| formula | system | theory | remark | free-surface segregation energy of an interstitial solute in bulk rhodium (Rh), solute at its post-cleavage position without relocation (negative if favourable) [eV] |
|---|---|---|---|---|
| Rh (fcc) sigma-7 (321)[-111] symmetric tilt grain boundary with H solute | areal solute density 1/0.81 nm⁻² | r2SCAN meta-GGA | not checked against measurements; the host has moments that may be an artifact | -0.80 |